When the reaction Co(Me-amd)2* → Co(CH3NC(CH2)NCH3)(Me-amd)* + H* on Si-terminated CoSi2(111) precovered with 8.1 H per nm² (1.49 nm² cell, Me-amd: N,N'-dimethylacetamidinate) is calculated with r2SCAN+rVV10//rev-vdW-DF2 (remark: the same calculation in rev-vdW-DF2 missed its lab check on clean surfaces' barriers; it may split as it lands; the layer has a lower arrangement that the search missed; may be bound too weakly, as this method favours another spin), the forward barrier Ea,fwd, referenced to the adsorbed reactant is 1.46 eV. We ran ωB97M-V//ωB97X-D3(BJ) on the reactant complex of the gas-phase oxidative addition Rh(Me-amd)(CO)2 + Cl2 → Rh(Me-amd)Cl2(CO)2 (singlet; Me-amd: N,N'-dimethylacetamidinate) (remark: not checked against measurements) and found that its H(298 K) − ΣH(free reactants, 298 K) is -25.7 kJ mol⁻¹. When Cu on Si's site in 3C-SiC (F-43m) (charge -1, 2 unpaired electrons, no free-carrier scattering) is calculated with r2SCAN + T-matrix and Boltzmann transport (remark: this method missed its lab check on dopants that give free carriers; the defect's scattering is probably a little low; leaves out scattering by the defect's spin or reorientation; may not be converged in the phonon mesh; rough, as its electronic state depends on the k-points; sensitive to a small gap between the defect's levels), the concentration of defects at which the phonon thermal conductivity at 300 K falls by 10% is 9.8e+17 per cm³ and the concentration of defects at which the phonon thermal conductivity at 300 K falls by 50% is 2.3e+19 per cm³. We ran r2SCAN+rVV10//rev-vdW-DF2 on the reaction Ti(HN(CH3)2)(N(CH3)2)(NH2)(Cp)* → Ti(N(CH3)2)(NH2)(Cp)* + HN(CH3)2* on N/Ti-terminated TiN(100) (remark: the same calculation in rev-vdW-DF2 missed its lab check) and found that its forward barrier Ea,fwd, referenced to the adsorbed reactant is 0.32 eV. When an ordered monolayer of the silanetriol C10H7F17O3Si (O-H* + R-Si(OH)3 → O-Si(OH)2R* + H2O, R = 1H,1H,2H,2H-perfluorodecyl) on α-quartz SiO2(10-10) with 7.6 vicinal silanols per nm² is calculated with rev-vdW-DF2 (remark: this kind of calculation missed its lab check; the silanes aren't cross-linked), the coverage Γ with the lowest energy per adsorbed molecule (2.55 or 3.82) is 3.82 molecules/nm². We ran DFT-HSE06 on the Mn_Zr defect in baddeleyite (zirconia) (charge -2, spin 5/2, about C1 symmetry, nucleus: Zr with 7 O at 1.97 to 2.33 Å, 3.85 Å from the atom with the most spin) (remark: not checked against measurements) and found that its ⁹¹Zr quadrupole coupling constant CQ is -21.8 MHz and its asymmetry of the EFG tensor is 0.75. When atomic nitrogen adsorbed on the Ru(0001) surface at a cyclopentadienyl precoverage of 1.9 nm⁻² (slab cell with a surface area of 1.59 nm²) is calculated with rev-vdW-DF2 (remark: this method missed its lab check on clean surfaces; the clean surface's cell may differ in width), the coverage-induced change in adsorption energy from the clean surface (positive if weaker) is 0.03 eV. We ran HSE06 on r2SCAN geometries on the 72 Ga atoms in amorphous Ga2O3 (defect-free, quenched sample 8) (remark: such values missed their lab check; a learned potential made the glass) and found that its mean absolute C_Q(⁷¹Ga) (all sites) is 17.6 MHz, its mean absolute ⁷¹Ga quadrupolar coupling constant C_Q over the 38 sites coordinated by 4 O atoms is 18.0 MHz, its mean absolute ⁷¹Ga quadrupolar coupling constant C_Q over the 28 sites coordinated by 5 O atoms is 18.0 MHz and its mean absolute ⁷¹Ga quadrupolar coupling constant C_Q over the 6 sites coordinated by 6 O atoms is 13.5 MHz.